compound; space group; functional; remark; result
Hf2Si/Si(111) interface; -; r²SCAN with HSE06 band edges; -; "E_c − E_F at the interface 0.522 eV; E_F − E_v at the interface 0.597 eV"
Ca3WO6(001) (P2_1/c)/GaAs(100) (F-43m) stack, coincidence cell 2; -; r²SCAN+rVV10 with HSE06 band edges; -; "valence-band offset (Ca3WO6 minus GaAs) -3.53 eV; conduction-band offset (Ca3WO6 minus GaAs) -0.216 eV"
PtGa2 on Cd2SeTe(110); -; r²SCAN with HSE06 band edges; "this method failed a lab check: a barrier's change between two contacts on one III–V crystal; this method failed a lab check: a barrier's change between two nitrides or other such compounds on Si or Ge"; "E_c − E_F at the interface -0.000683 eV; E_F − E_v at the interface 1.10 eV"
Sb2Te3/In2Se3-down bilayer; -; r²SCAN+rVV10 with HSE06 band edges; -; conduction-band offset (Sb2Te3 minus In2Se3-down) -0.599 eV
BaAgSb(10-10) (P6_3/mmc) on a Ca3PN(100) (Pm-3m) substrate; -; r²SCAN+rVV10; -; "work of separation 1.29 J/m2; minimum interfacial distance 2.34 angstrom; interface dipole barrier 0.922 eV"
Fm-3m BaTe(100) on Pm-3m RbCaF3(100); -; r²SCAN+rVV10 with HSE06 band edges; -; "valence-band offset (BaTe minus RbCaF3) 4.95 eV; conduction-band offset (BaTe minus RbCaF3) -1.72 eV"
VN(100) (Fm-3m) on a BaSnO3(100) (Pm-3m) substrate; -; r²SCAN+rVV10; this method failed a lab check: work of separation; work of separation 2.64 J/m2
Rh5Ir3; P4/mmm; DFT-r2SCAN; -; bulk modulus B_0 317 GPa
PbSb2O6-type SrSb2O6; P-31m; G0W0@r²SCAN, before the exciton; -; theoretical fundamental gap from G0W0 without electron–hole interaction 5.68 eV
β-Ga2O3/β-Al0.75In0.25GaO3 on β-Al0.75In0.25GaO3(−201); -; a dielectric-dependent hybrid + spin-orbit coupling; this method failed a lab check: barrier for holes; valence-band offset (β-Ga2O3 minus β-Al0.75In0.25GaO3) -0.0687 eV
SmSI(0001) (R-3m) on a CuGaSe2(110) (I-42d) substrate; -; r²SCAN+rVV10; -; "work of separation 0.187 J/m2; minimum interfacial distance 3.67 angstrom; interface dipole barrier -0.128 eV"
Pnma YAlO3(001) on R-3m NaN3(01-12); -; r²SCAN+rVV10; -; "work of separation 0.938 J/m2; minimum interfacial distance 2.22 angstrom; interface dipole barrier 1.03 eV"
YZn(100) (Pm-3m)/CaGeN2(100) (I-42d) interface, coincidence cell 2; -; r²SCAN+rVV10 with HSE06 band edges; this method failed a lab check: a barrier's change between two metals on one substrate; "E_c − E_F at the interface 1.69 eV; E_F − E_v at the interface 2.32 eV"
Fm-3m NdSb(100) on P42/mnm TiO2(100); -; r²SCAN+rVV10 with HSE06 band edges; "this method failed a lab check: a barrier's change between two metals on one substrate; 4f levels left out"; "E_c − E_F at the interface 0.473 eV; E_F − E_v at the interface 2.90 eV"
TbHg(100) (Pm-3m)/MgAs4(100) (P4_12_12) interface; -; r²SCAN+rVV10 with HSE06 band edges; "this method failed a lab check: a barrier's change between two metals on one substrate; 4f levels left out"; "E_c − E_F at the interface 0.560 eV; E_F − E_v at the interface 0.842 eV"
BaTiO3(100) (Amm2)/CdTe(100) (F-43m) stack, coincidence cell 2; -; r²SCAN+rVV10 with HSE06 band edges; -; "valence-band offset (BaTiO3 minus CdTe) -2.91 eV; conduction-band offset (BaTiO3 minus CdTe) -0.682 eV"
I-42d CuAlTe2(110) on R-3m KSmS2(10-14); -; r²SCAN+rVV10 with HSE06 band edges; 4f levels left out; "valence-band offset (CuAlTe2 minus KSmS2) 1.91 eV; conduction-band offset (CuAlTe2 minus KSmS2) 0.926 eV"
GaSb(111)A (F-43m)/BaSe3(100) (P-42_1m) stack; -; r²SCAN+rVV10 with HSE06 band edges; -; "valence-band offset (GaSb minus BaSe3) 0.761 eV; conduction-band offset (GaSb minus BaSe3) -0.482 eV"
MoS2(0001) (P6_3/mmc) on a KO(111) (Cmce) substrate; -; r²SCAN+rVV10; -; "work of separation 0.355 J/m2; minimum interfacial distance 3.12 angstrom; interface dipole barrier 2.50 eV"
IrSc/Al2O3 interface; -; DFT-r2SCAN; a learned potential made the glass; "work function of the separated electrode 3.00 eV; rigid work of separation 3.16 J/m2"
R-3m PdCoO2(0001) on P-31m Ta2N(11-2-1), fit 2; -; r²SCAN+rVV10; -; "work of separation 5.46 J/m2; minimum interfacial distance 2.47 angstrom; contact potential difference 0.210 eV"
MgBe2N2(0001) (P-3m1)/CuInSe2(103) (I-42d) stack; -; r²SCAN+rVV10 with HSE06 band edges; -; "valence-band offset (MgBe2N2 minus CuInSe2) -0.254 eV; conduction-band offset (MgBe2N2 minus CuInSe2) 4.43 eV"
I4/mmm Y2BiO2(103) on Im-3m Mo(110); -; r²SCAN+rVV10; -; "work of separation 2.15 J/m2; minimum interfacial distance 2.08 angstrom; contact potential difference -0.818 eV"
NaCl(100) (Fm-3m) on a DyNiSb(100) (F-43m) substrate; -; r²SCAN+rVV10; -; "work of separation 0.454 J/m2; minimum interfacial distance 2.36 angstrom; interface dipole barrier -1.38 eV"